Calculated properties

compound & case & method & remark & result \\
\hline
4H-silicon carbide & Pd replacing Si (Pd_Si), 4H polytype, charge 0, spin 1, on the hexagonal site of Si, about Cs symmetry, nucleus: C with 4 Si at 1.88 to 1.89 Å, 4.75 Å from the atom with the most spin, mean of 6 alike & r2SCAN on HSE06 geometries & the ground state is unsure & net unpaired spin inside the atomic Voronoi polyhedron 0.019 electrons \\
baddeleyite-type hafnium oxide & Nb–vacancy defect pair (Nb_Hf–Vac_O), charge -1, spin 1, on the O site with 4 Hf at a mean 2.20 Å, about C1 symmetry, nucleus: Hf with 6 O at 2.00 to 2.27 Å, 3.28 Å from the atom with the most spin & HSE06 & - & net unpaired spin inside the atomic Voronoi polyhedron -0.008 electrons; l = 0 projected spin population in the atom's PAW sphere -0.001 electrons; Np↑ − Np↓ in the atom's PAW sphere -0.001 electrons; d-orbital spin population in the atom's PAW sphere -0.002 electrons \\